First-principles data

crystal & space group & functional & result \\
\hline
Ag3Pt & I4/mmm, #139 & DFT-HSE06 & bulk modulus 122 GPa \\
AlGaAs2 & C2/m, #12 & DFT-r2SCAN & transverse acoustic velocity vT in polycrystalline form 3.143 km/s; Debye temperature from elastic constants 362.8 K \\